DFT results

reaction Al(N(CH3)2)2(acac)* → Al(N(CH3)2)(acac)* + N(CH3)2* on Al/Cu-terminated θ-CuAl2(101), acac: acetylacetonate by r2SCAN+rVV10//rev-vdW-DF2 (remark: this method puts whole depositions too far uphill) -> ΔEr (each adsorbed species calculated separately) -0.38 eV
Ge(111), with one H on each top Ge atom, etch step (*Ge)GeCl3 + H(g) → *Ge• + GeHCl3(g) (H• breaking the last Ge-Ge back bond), 1.25 nm² cell by r2SCAN+rVV10 (remark: not checked against measurements; its electronic state is in doubt) -> overall reaction energy, separated reactants to separated products -0.60 eV, reaction energy before product desorption, relative to the separated reactants -0.87 eV, E_des of the gaseous product 0.27 eV
the reaction HCOOH* → CHOH* + O* on Ru(10-15) precovered with 2.2 tmm per nm², 1.35 nm² cell, tmm: trimethylenemethane by rev-vdW-DF2 (remark: not checked against measurements; the layer rearranges into a lower form than its reference; an adsorbed state may be short-lived; the layer has a lower arrangement that the search missed; the search may have missed a lower arrangement of the layer) -> ΔEr (each adsorbed species calculated separately) -0.67 eV
reaction Rh(CH2CHCHCH2)(Cp)* → Rh(Cp)* + CH2CHCHCH2* on Rh(100) by RPBE//rev-vdW-DF2 (remark: this method puts whole depositions too far uphill; an adsorbate's ring lies on the surface, and has nearly left its metal) -> ΔEr (each adsorbed species calculated separately) -1.22 eV
the reaction IrO(hfac)* → IrO* + hfac* on Ir(100), hfac: hexafluoroacetylacetonate by rev-vdW-DF2 (remark: this method puts whole depositions too far uphill) -> ΔEr (each adsorbed species calculated separately) -1.10 eV
bare Nb(110), reaction SiH2Cl2 → SiH2Cl* + Cl* (dissociative adsorption), 1.23 nm² cell by rev-vdW-DF2//r2SCAN+rVV10 (remark: not checked against measurements; other bonds change too) -> reaction energy from separated reactants to product -5.22 eV
*CH3CHCH2 → *CH3CHCH + *H on the Al/Ru-terminated RuAl(110) facet by RPBE//rev-vdW-DF2 (remark: not checked against measurements) -> ΔEr (each adsorbed species calculated separately) -0.19 eV
amorphous ZnSnO3, reaction Sn-O + HF → Sn-F + H-O of one molecule with one Sn-O bond, at one 2 Å bond picked for a low transition state, with the attacked Sn bonded to 5 O, and the leaving O to 2 Sn and 1 Zn at angles of 126° and 132° to the bond by rev-vdW-DF2 on r2SCAN+rVV10 geometries (remark: the same calculation in r2SCAN+rVV10 missed its lab check on reaction energies; a learned potential made the glass; the search is unsure in glasses with a metal; the molecule falls apart with no barrier; the attacked bond doesn't fully break) -> reaction energy relative to the gas-phase molecule and the pristine glass (negative = exothermic) 0.09 eV
the reaction SiN(C(CH3)(NCH3))(CH3)* → Me-amd* + Si* on Ni/Si-terminated NiSi(010) (axes b < a < c), Me-amd: N,N'-dimethylacetamidinate by rev-vdW-DF2 (remark: not checked against measurements) -> ΔEr (each adsorbed species calculated separately) -0.44 eV
Al(CH3)2* + NiCl2* → Al(CH3)2Cl* + NiCl* step on the (10-11) surface of Ni2Al3 with Al termination by rev-vdW-DF2 (remark: this method puts whole depositions too far uphill) -> ΔEr (each adsorbed species calculated separately) -0.18 eV
ScF3(100) (6-fold coordinated site), ligand transfer F* + SiCl2(CH3)2 → Cl* + SiFCl(CH3)2, which hands Cl to a top Sc atom (originally bonded to 6 F), lateral cell area of 1.62 nm² by HSE06-D3(BJ)//r2SCAN+rVV10 (remark: not checked against measurements; other bonds change too) -> overall reaction energy, separated reactants to separated products -0.28 eV, reaction energy before product desorption, relative to the separated reactants -1.27 eV, E_des of the gaseous product 1.00 eV
surface step ZrHCl3* + H* → ZrCl3* + H2* on the Al-terminated (110) surface of D0_23 ZrAl3 by rev-vdW-DF2 (remark: this method puts whole depositions too far uphill) -> ΔEr (each adsorbed species calculated separately) 1.03 eV
the reaction SiH2N(CH3)2* → N(CH3)2* + SiH2* on Si/Ti-terminated Ti5Si3(0001) by RPBE//rev-vdW-DF2 (remark: not checked against measurements; the program warned about an electronic state) -> ΔEr (each adsorbed species calculated separately) 0.40 eV
the reaction SiH2Cl2* → SiH2Cl* + Cl* on Ni-terminated δ-Ni2Si(100) (axes b < a < c) precovered with 13.4 Si per nm², 1.05 nm² cell by r2SCAN+rVV10//rev-vdW-DF2 (remark: not checked against measurements; the surface itself rearranges) -> ΔEr (each adsorbed species calculated separately) -1.86 eV
I-transfer step Al(CH3CH(CH2)CH3)2* + CuI* → Al(CH3CH(CH2)CH3)2I* + Cu* on Al/Cu-terminated η2-CuAl(001) (b < c < a axis setting) by r2SCAN+rVV10//rev-vdW-DF2 (remark: this method puts whole depositions too far uphill) -> ΔEr (each adsorbed species calculated separately) 0.41 eV
amorphous Hf2Si2O5N2, reaction Si-N + HCl → Si-Cl + H-N of one molecule with one Si-N bond, at one 1.72 Å bond picked as typical, with the attacked Si bonded to 2 O and 2 N, and the leaving N to 3 Si at angles of 109° and 128° to the bond by r2SCAN on r2SCAN+rVV10 geometries (remark: the same calculation in r2SCAN+rVV10 missed its lab check on reaction energies; a learned potential made the glass; other bonds change too; the search is unsure in glasses with a metal; the attacked bond doesn't fully break) -> reaction energy relative to the gas-phase molecule and the pristine glass (negative = exothermic) 1.05 eV
reaction Ni(Me-amd)* → Ni* + Me-amd* on Si-terminated NiSi2(111) precovered with 15.6 Ni per nm², 1.15 nm² cell, Me-amd: N,N'-dimethylacetamidinate by RPBE//rev-vdW-DF2 (remark: this method puts whole depositions too far uphill) -> ΔEr (each adsorbed species calculated separately) 0.21 eV
the reaction Mo(cyclo[CCHCHCHCHCH])* → Mo* + cyclo[CCHCHCHCHCH]* on Si-terminated Mo5Si3(110) by r2SCAN+rVV10//rev-vdW-DF2 (remark: this method puts whole depositions too far uphill) -> ΔEr (each adsorbed species calculated separately) 1.55 eV
amorphous SiO2 with 4.1 F per nm², etch step (*O)2SiF2 + CF2(g) → (*O)SiF2-CF2-*O (CF2 inserting into the Si-O back bond; once the site has reacted with 1 HF), at a site with one Si that starts bonded to F at 1.56, F at 1.57, O at 1.60 and O at 1.60 Å, whose 1.60 Å bond breaks, 1.45 nm² cell by rev-vdW-DF2//r2SCAN+rVV10 (remark: not checked against measurements; an adsorbed atom ends beneath the surface; one patch of a glass that a learned potential made; one site of one small amorphous model; the surface is metastable, as it has a lower form) -> ΔE_rxn (separated reactants → product, best site found) -1.07 eV
reaction Ti(N(CH3)2)2Cl2* → Ti(CH3NCH2)(N(CH3)2)Cl2* + H* on Si-terminated C49-TiSi2(021) (axes a < c < b) by RPBE//rev-vdW-DF2 (remark: this method puts whole depositions too far uphill) -> ΔEr (each adsorbed species calculated separately) 0.13 eV
the reaction MoO(CH2CHCH2)* → Mo(CH2CHCH2)* + O* on Mo(111) by rev-vdW-DF2 (remark: this method puts whole depositions too far uphill) -> ΔEr (each adsorbed species calculated separately) 0.14 eV
*HfH(NH)F → *HfH(NH) + *F on the Hf/N-terminated HfN(100) facet by optB88-vdW//rev-vdW-DF2 (remark: this method puts whole depositions too far uphill) -> ΔEr (each adsorbed species calculated separately) 0.40 eV
the reaction Co(CH3C(O)CC(CH3)O)* → Co* + CH3C(O)CC(CH3)O* on Co/Si-terminated CoSi2(110) by optB88-vdW//rev-vdW-DF2 (remark: this method puts whole depositions too far uphill; the surface itself rearranges) -> ΔEr (each adsorbed species calculated separately) -0.57 eV
decomposition of surface-bound CH3OH to surface-bound CH3O and H on Si-terminated ZrSi2(021) (c < a < b) by RPBE//rev-vdW-DF2 (remark: not checked against measurements) -> ΔEr (each adsorbed species calculated separately) -1.29 eV
reaction C6H6* → cyclo[CCHCHCHCHCH]* + H* on Si-terminated tetragonal WSi2(112) precovered with 14.5 Si per nm², simulation cell of 1.24 nm² in the surface plane by rev-vdW-DF2 (remark: not checked against measurements; the layer rearranges into a lower form than its reference; an adsorbed state may be short-lived; the surface itself rearranges; the search may have missed a lower arrangement of the layer) -> ΔEr (each adsorbed species calculated separately) -0.57 eV
otherwise H-covered diamond(111), reaction BH3(g) → BH2* + H* (dissociative adsorption) at two neighbouring top atoms (bare C and bare C), 0.88 nm² cell by rev-vdW-DF2//r2SCAN+rVV10 (remark: not checked against measurements; a structure isn't fully relaxed; its electronic state is in doubt) -> reaction energy from separated reactants to product -3.95 eV
SnF4 (001), ligand transfer F* + Ga(CH3)3 → CH3* + GaF(CH3)2, which hands CH3 to a top Sn atom (originally bonded to 6 F), lateral cell area of 1.65 nm² by r2SCAN+rVV10 (remark: not checked against measurements) -> overall reaction energy, separated reactants to separated products -1.24 eV, reaction energy before product desorption, relative to the separated reactants -2.33 eV, E_des of the gaseous product 1.09 eV
a-WO3, reaction W-O + H2S → W-SH + H-O of one molecule with one W-O bond, scission of a representative 2.02 Å bond, with 5 O around the attacked tungsten and 2 W subtending 170° at the leaving oxygen by r2SCAN+rVV10 (remark: this method missed its lab check on reaction energies; a learned potential made the glass; other bonds change too; its cells are open ones, with large voids; the search is unsure in glasses with a metal; the attacked bond doesn't fully break) -> reaction energy relative to the gas-phase molecule and the pristine glass (negative = exothermic) -0.51 eV
amorphous SiO_x (x = 1.75) in a supercell of composition Si40O70, reaction Si-O + H2 → Si-H + H-O of one molecule with one Si-O bond, scission of a representative 1.62 Å bond, with 4 O around the attacked silicon and 2 Si subtending 125° at the leaving oxygen by r2SCAN+rVV10 (remark: this method missed its lab check on reaction energies; the glass is a bond-switching model) -> reaction energy relative to the gas-phase molecule and the pristine glass (negative = exothermic) 1.59 eV
conversion of adsorbed BH3 and adsorbed chlorine into adsorbed BH2 and adsorbed HCl on W(110) by r2SCAN+rVV10//rev-vdW-DF2 (remark: not checked against measurements) -> ΔEr (each adsorbed species calculated separately) 2.25 eV
amorphous TiSi2O6, reaction Si-O + NH3 → Si-NH2 + H-O of one molecule with one Si-O bond, at one 1.61 Å bond picked for a low product, with the attacked Si bonded to 4 O, and the leaving O to 1 Si and 1 Ti at an angle of 159° to the bond by r2SCAN on r2SCAN+rVV10 geometries (remark: the same calculation in r2SCAN+rVV10 missed its lab check on reaction energies; a learned potential made the glass; other bonds change too; the search is unsure in glasses with a metal; includes a lasting rearrangement of the glass) -> reaction energy relative to the gas-phase molecule and the pristine glass (negative = exothermic) -0.53 eV
amorphous CaMgSi2O6, reaction Ca-O + NH3 → Ca-NH2 + H-O of one molecule with one Ca-O bond, at one 2.31 Å bond picked for a low transition state and for a low product, with the attacked Ca bonded to 6 O, and the leaving O to 1 Si and 2 Ca at angles of 108° and 132° to the bond by PBE0-D3(BJ) on r2SCAN+rVV10 geometries (remark: the same calculation in r2SCAN+rVV10 missed its lab check on reaction energies; a learned potential made the glass; other bonds change too; the search is unsure in glasses with a metal; the attacked bond doesn't fully break) -> reaction energy relative to the gas-phase molecule and the pristine glass (negative = exothermic) 0.37 eV